{"formula": "Hg₅Ga₁₆Ge₃As₂₄", "sg": "#25", "case": "slab: large", "xc": "r²SCAN", "adsorption energy of H by r2SCAN [eV]": -0.57}
{"formula": "Mn₂FeGa₂Al", "sg": "#129", "case": "(113) slab, slab: large", "xc": "r²SCAN", "adsorption energy of H by r2SCAN [eV]": -0.39}
{"formula": "Fe2Ge2Si", "sg": "P4/mmm", "case": "(001) surface, slab: large", "xc": "r²SCAN", "adsorption energy of H by r2SCAN [eV]": -0.40}
{"formula": "osmium tribromide", "sg": "#193", "case": "(101̄0) slab, slab: large", "xc": "r²SCAN", "adsorption energy of H by r2SCAN [eV]": 0.70, "adsorption energy of CO by r2SCAN [eV]": -0.05, "adsorption energy of H less that of CO by r2SCAN [eV]": 0.76}
{"formula": "Ru₃Al₂Ge₂", "sg": "#139", "case": "(001) slab", "xc": "r²SCAN", "adsorption energy of H by r2SCAN [eV]": -0.25, "adsorption energy of CO by r2SCAN [eV]": -0.24, "adsorption energy of H less that of CO by r2SCAN [eV]": -0.01}
{"formula": "MnAu₅In", "sg": "#8", "case": "(112) slab", "xc": "r²SCAN", "adsorption energy of H by r2SCAN [eV]": 0.02, "adsorption energy of CO by r2SCAN [eV]": -0.64, "adsorption energy of H less that of CO by r2SCAN [eV]": 0.67}
{"formula": "Co₂Ir", "sg": "#164", "case": "(0001) slab", "xc": "r²SCAN", "adsorption energy of H by r2SCAN [eV]": -0.28, "adsorption energy of S by r2SCAN [eV]": -1.39, "adsorption energy of H less that of S by r2SCAN [eV]": 1.11}
{"formula": "Ta₅W₂C₅", "sg": "#139", "case": "(001) slab, slab: large", "xc": "r²SCAN", "adsorption energy of H by r2SCAN [eV]": -0.42}
{"formula": "Ti₂CN", "sg": "#166", "case": "(101̄4) slab, slab: large", "xc": "r²SCAN", "adsorption energy of H by r2SCAN [eV]": 0.09}
{"formula": "Ir6In2PbB3", "sg": "P-62m", "case": "(0001) surface, slab: large", "xc": "r²SCAN", "adsorption energy of H by r2SCAN [eV]": -0.44, "adsorption energy of S by r2SCAN [eV]": -1.78, "adsorption energy of H less that of S by r2SCAN [eV]": 1.35}
{"formula": "cobalt(II) telluride", "sg": "#164", "case": "(0001) slab, slab: large", "xc": "r²SCAN", "adsorption energy of H by r2SCAN [eV]": 0.48, "adsorption energy of CO by r2SCAN [eV]": -0.04, "adsorption energy of H less that of CO by r2SCAN [eV]": 0.52}
{"formula": "ScCu₁₄Al", "sg": "#25", "case": "(010) slab", "xc": "r²SCAN", "adsorption energy of H by r2SCAN [eV]": -0.61, "adsorption energy of NH2 by r2SCAN [eV]": -0.84, "adsorption energy of H less that of NH2 by r2SCAN [eV]": 0.23}
{"formula": "Co₇Si₁₈", "sg": "#166", "case": "(0001) slab, slab: large", "xc": "r²SCAN", "adsorption energy of H by r2SCAN [eV]": -0.85, "adsorption energy of S by r2SCAN [eV]": -1.31, "adsorption energy of H less that of S by r2SCAN [eV]": 0.46}
{"formula": "Cu₃Ga", "sg": "#59", "case": "(001) slab", "xc": "r²SCAN", "adsorption energy of H by r2SCAN [eV]": -0.26, "adsorption energy of S by r2SCAN [eV]": -1.06, "adsorption energy of H less that of S by r2SCAN [eV]": 0.80}
{"formula": "NiPtZn₃Si", "sg": "#216", "case": "(100) slab, slab: large", "xc": "r²SCAN", "adsorption energy of H by r2SCAN [eV]": -0.41, "adsorption energy of S by r2SCAN [eV]": -1.61, "adsorption energy of H less that of S by r2SCAN [eV]": 1.21}
{"formula": "BaRhPd₇Bi₂₄", "sg": "#146", "case": "(101̄1) slab, slab: large", "xc": "r²SCAN", "adsorption energy of H by r2SCAN [eV]": 0.15, "adsorption energy of CO by r2SCAN [eV]": -0.68, "adsorption energy of H less that of CO by r2SCAN [eV]": 0.83}
{"formula": "RhIrGe₂", "sg": "#31", "case": "(101) slab, slab: large", "xc": "r²SCAN", "remark": "relaxed again to an a axis 8% longer than its try's", "adsorption energy of H by r2SCAN [eV]": -0.55}
{"formula": "NiIn₂", "sg": "#70", "case": "slab: large", "xc": "r²SCAN", "adsorption energy of H by r2SCAN [eV]": -0.17}
{"formula": "SrCu9Al4", "sg": "R-3m", "case": "(0001) surface", "xc": "r²SCAN", "adsorption energy of H by r2SCAN [eV]": -0.91}
{"formula": "Pt4Cu5", "sg": "I4/mmm", "case": "(301) surface, slab: large", "xc": "r²SCAN", "adsorption energy of H by r2SCAN [eV]": -0.57, "adsorption energy of S by r2SCAN [eV]": -1.56, "adsorption energy of H less that of S by r2SCAN [eV]": 0.98}
{"formula": "LiAu₂", "sg": "#63", "case": "(131) slab, slab: large", "xc": "r²SCAN", "adsorption energy of H by r2SCAN [eV]": -0.08, "adsorption energy of S by r2SCAN [eV]": -0.72, "adsorption energy of H less that of S by r2SCAN [eV]": 0.64}
{"formula": "Cu₂FeS₃", "sg": "#44", "case": "(100) slab, slab: large", "xc": "r²SCAN", "adsorption energy of H by r2SCAN [eV]": -0.09, "adsorption energy of OH by r2SCAN [eV]": 0.84, "adsorption energy of H less that of OH by r2SCAN [eV]": -0.94}
{"formula": "GeIrO₄", "sg": "#10", "case": "(001) slab, slab: large", "xc": "r²SCAN", "adsorption energy of H by r2SCAN [eV]": -0.72, "adsorption energy of OOH by r2SCAN [eV]": 4.91, "adsorption energy of H less that of OOH by r2SCAN [eV]": -5.63}
{"formula": "Pd₆B", "sg": "#15", "case": "(001) slab, slab: large", "xc": "r²SCAN", "adsorption energy of H by r2SCAN [eV]": -0.56, "adsorption energy of O by r2SCAN [eV]": 1.32, "adsorption energy of H less that of O by r2SCAN [eV]": -1.87}
{"formula": "PtIn", "sg": "#12", "case": "(313̄) slab", "xc": "r²SCAN", "adsorption energy of H by r2SCAN [eV]": -0.49, "adsorption energy of S by r2SCAN [eV]": -1.16, "adsorption energy of H less that of S by r2SCAN [eV]": 0.67}
{"formula": "CoAsTe", "sg": "#198", "case": "(100) slab, slab: large", "xc": "r²SCAN", "adsorption energy of H by r2SCAN [eV]": -0.16, "adsorption energy of CO by r2SCAN [eV]": -1.70, "adsorption energy of H less that of CO by r2SCAN [eV]": 1.54}
{"formula": "Fe₁₄Ni₅Ge₁₀", "sg": "#38", "case": "(010) slab, slab: large", "xc": "r²SCAN", "adsorption energy of H by r2SCAN [eV]": -0.60, "adsorption energy of S by r2SCAN [eV]": -1.70, "adsorption energy of H less that of S by r2SCAN [eV]": 1.11}
{"formula": "Sr₃La₂Pb₃", "sg": "#193", "case": "(101̄2) slab, slab: large", "xc": "r²SCAN", "adsorption energy of H by r2SCAN [eV]": -0.80, "adsorption energy of N by r2SCAN [eV]": -1.88, "adsorption energy of H less that of N by r2SCAN [eV]": 1.08}
{"formula": "Ti4C3N", "sg": "R-3m", "case": "(01-18) surface", "xc": "r²SCAN", "adsorption energy of H by r2SCAN [eV]": -0.34}
{"formula": "Li₇Ta₁₁N₁₆", "sg": "#13", "case": "(100) slab", "xc": "r²SCAN", "adsorption energy of H by r2SCAN [eV]": 0.05}
{"formula": "Ni2Pt3", "sg": "P-1", "case": "(001) surface, slab: large", "xc": "r²SCAN", "adsorption energy of H by r2SCAN [eV]": -0.30, "adsorption energy of S by r2SCAN [eV]": -0.84, "adsorption energy of H less that of S by r2SCAN [eV]": 0.54}
{"formula": "Ba₂Au₁₂Ge₇", "sg": "#147", "xc": "r²SCAN", "adsorption energy of H by r2SCAN [eV]": -0.14, "adsorption energy of CO by r2SCAN [eV]": -0.34, "adsorption energy of H less that of CO by r2SCAN [eV]": 0.20}